Simulation summary

Q: What does DFT (r2SCAN) give for LaHf₃N₄ in #194?
A: The compression modulus is 215 GPa.

Task: estimate the DFT (r2SCAN) result for Sc₄HfN₄ in #87.
Answer: compression modulus 179 GPa

Task: estimate the r²SCAN+rVV10 result for CsPdBi in #11.
Answer: compression modulus 20 GPa

Task: estimate the DFT (r2SCAN) result for BaPt6P2 in Pa-3.
Answer: compression modulus 177 GPa

Task: estimate the DFT (r2SCAN) result for TiV4W in F-43m.
Answer: compression modulus 203 GPa

Q: What does DFT (r2SCAN) give for Ni3V2O8 in Cmce?
A: The compression modulus is 146 GPa.
Experimentally, it has a bulk modulus of 139 GPa (orthorhombic kagome staircase, 298 K, third-order Birch-Murnaghan fit, synchrotron X-ray diffraction).

Task: estimate the r²SCAN+U result for Sr₂Cu(OH)₆ in #14.
Answer: compression modulus 64 GPa

Q: What does DFT (r2SCAN) give for Li₂BaI₄ in #122?
A: The compression modulus is 17 GPa.